Calculated properties

r2SCAN+rVV10 gives the neutral calcium vacancy (VCa) in Ca$_4$In$_2$O (I4$_1$/amd) (calcium chemical potential at its upper limit) a formation enthalpy of 0.78 eV.

DFT-PBEsol predicts that the point defect Vac(In)⁰ in Dy1 In1 Pt2 (P6₃/mmc, no. 194) (In-rich) has a formation enthalpy of 2.33 eV.

r2SCAN+U predicts that a neutral O vacancy in Ca3Co2Ge3O12 (Ia-3d) (O-rich) has a formation enthalpy of 2.75 eV.

DFT-r2SCAN gives a neutral O vacancy in Ba3InIr2O9 (P63/mmc) (O-rich) a formation enthalpy of 3.04 eV.

DFT-r2SCAN predicts that the neutral titanium vacancy (VTi) in Ruddlesden-Popper strontium orthotitanate (titanium chemical potential at its upper limit) has a formation enthalpy of 14.33 eV.

r2SCAN+rVV10 predicts that the neutral thallium vacancy (VTl) in dithallium tritelluride (Tl$_2$Te$_3$) (Cc) (thallium chemical potential at its upper limit) has a formation enthalpy of 0.95 eV.

DFT-r2SCAN gives the neutral selenium vacancy (VSe) in FeTeSe (P2$_1$3) (selenium chemical potential at its upper limit) a formation enthalpy of 1.64 eV.

r2SCAN+rVV10 predicts that the neutral tellurium vacancy (VTe) in Nd$_5$AgTe$_4$ (Immm) (tellurium chemical potential at its upper limit) has a formation enthalpy of 4.26 eV.

DFT-r2SCAN gives the neutral oxygen vacancy (VO) in quadruple perovskite calcium copper ruthenate (oxygen chemical potential at its upper limit) a formation enthalpy of 3.62 eV.

r2SCAN+rVV10 predicts that the neutral strontium vacancy (VSr) in Li$_9$SrPd$_3$ (C2/m) (strontium chemical potential at its upper limit) has a formation enthalpy of 1.06 eV.

DFT-HSE06 predicts that the neutral oxygen vacancy (VO) in cubic perovskite strontium metasilicate (oxygen chemical potential at its upper limit) has a formation enthalpy of 6.10 eV.

DFT-r2SCAN gives the neutral oxygen vacancy (VO) in AgAsO$_3$ (C2/c) (oxygen chemical potential at its upper limit) a formation enthalpy of 1.28 eV.

DFT-r2SCAN predicts that a neutral Al vacancy in LaPt3Al2 (P6/mmm) (Al-rich) has a formation enthalpy of 1.88 eV.

r2SCAN+U predicts that the neutral vanadium vacancy (Vac$_{V}$) in CrVMoO$_7$ (P-1) (vanadium chemical potential at its upper limit) has a formation enthalpy of 10.55 eV.

r2SCAN+rVV10 predicts that the neutral tellurium vacancy (VTe) in AgGe$_2$Te$_3$ (Immm) (tellurium chemical potential at its upper limit) has a formation enthalpy of 1.28 eV.

DFT-r2SCAN gives a neutral Mg vacancy in Mg3ZnTe4 (I-42m) (Mg-rich) a formation enthalpy of 4.24 eV.

DFT-r2SCAN gives a neutral Sr vacancy in NaSr2Pd (C2/m) (Sr-rich) a formation enthalpy of 1.44 eV.

DFT-PBEsol predicts that a neutral O vacancy in 6H-SrIrO3 (C2/c) (O-rich) has a formation enthalpy of 2.92 eV.

DFT-r2SCAN gives the neutral oxygen vacancy (VO) in Ba$_2$SrTeO$_6$ (R-3) (oxygen chemical potential at its upper limit) a formation enthalpy of 3.98 eV.

DFT-r2SCAN gives a neutral In vacancy in CeAu2In (Fm-3m) (In-rich) a formation enthalpy of 1.78 eV.

DFT-r2SCAN predicts that the neutral iron vacancy (VFe) in FeSbTe (P2$_1$/c) (iron chemical potential at its upper limit) has a formation enthalpy of 0.85 eV.

r2SCANh gives a neutral Se vacancy in Mg2SiSe4 (Pnma) (Se-rich) a formation enthalpy of 2.66 eV.

DFT-r2SCAN predicts that the neutral oxygen vacancy (VO) in BiNb$_2$O$_6$ (C2/m) (oxygen chemical potential at its upper limit) has a formation enthalpy of 2.81 eV.

DFT-r2SCAN predicts that the neutral oxygen vacancy (VO) in CuNb$_3$O$_8$ (P2$_1$/c) (oxygen chemical potential at its upper limit) has a formation enthalpy of 4.76 eV.